Simulation summary

- pristine W(110), one impact of a neutral 50 eV Ar atom, incidence: normal, aim offset: 0.1 Å from the highest W, impact parameters: 0.10 Å (W, top) and 1.48 Å (W, 2.1 Å below top), slab: 0 K, frame: max. force on projectile: PBEsol on r2SCAN geometries (remark: not checked against measurements; one trajectory, not a mean) potential energy (relative to the slab at rest and the projectile far away) 40.83 eV
- (0001) face of graphite, one impact of a neutral 48 eV Ar atom, incident along the normal, aimed at a point 0.1 Å from the middle of the widest gap between the top atoms, on a line that passes 1.32 Å from C at the top and 1.36 Å from C at the top, slab at 0 K, at the moment of the greatest force on the projectile: RPBE on r2SCAN geometries (remark: not checked against measurements; one trajectory, not a mean) potential energy (relative to the slab at rest and the projectile far away) 22.14 eV